- Mn2Co8Al3In3 (space group Pm): r2SCAN meta-GGA average distance between In and its 8 nearest neighbours 2.596 Å, average distance between Al and its 8 nearest neighbours 2.542 Å
- Hf4Fe4Ir2Rh2AlIn3 (space group Fmm2): r2SCAN meta-GGA average distance between In and its 8 nearest neighbours 2.746 Å